Calculations on a 2D sheet of VMoSeTe₃ (space group C2/m) (number of layers: 1) with PBEsol+SOC yield a net magnetic moment μ of 0.15 μ_B/atom.
With HSE06, we obtain for the (010) surface of InAlPAs (space group Cm) (4.1 Å film) an ionisation energy of 6.01 eV.
With MACE-MPA-0 (machine-learned potential), we obtain for Rh2AgAuP4O16 (space group C2/m) an enthalpy of formation of -1.55 eV/atom.
Calculations on Sn₃Pt₂ (space group R-3c) with r2SCAN yield a DOS within ~0.4 eV of EF of 0.391 states/eV per atom.
Calculations on Sn₄Zn₃AgCa₂ (space group C222) with r2SCAN-L yield a DOS within ~0.4 eV of EF of 0.250 states/eV per atom.
With LDA, we obtain for Al₂Ni₂Y(100) surface (space group I4/mmm) (thickness t = 3.9 Å) (remark: doubtful: it includes the strain energy of another functional's geometry) a specific surface energy of 1.85 J m⁻².
With r2SCAN, we obtain for a Lu dopant on a Ta site (Lu_{Ta}) in tantalum disilicide (space group P3₂12) (1 of 9 replaced) a unit-cell parameter a of 4.805 Å, a unit-cell parameter c of 6.615 Å, a mean dopant–neighbour distance over the 10 closest atoms of 2.754 Å and a relative change in volume per atom of 1.959 %.
With r2SCAN, we obtain for the (110) surface of MgPb4Se5 (space group C2/m) (12.0 Å film) an electron affinity χ of 3.35 eV.
With DSH, we obtain for Pb6SSe3Te2 (space group Pmm2) a calculated maximum gap around the Fermi energy of 0.543 eV and a calculated ε(lowest unoccupied) − ε(highest occupied) of 0.543 eV.
With LDA, we obtain for CoScCs₂Br₆ (space group P-3m1) a CBM effective mass of 0.67 m₀.
With rVV10, we obtain for a 2D sheet of SnGeSSe₃ (space group P2₁/m) (number of layers: 1) a calculated lowest direct band-gap energy E_dir of 0.267 eV.
With r2SCAN, we obtain for Al₄Cu₅ (space group I4/mmm) a DOS within ~0.4 eV of EF of 0.283 states/eV per atom.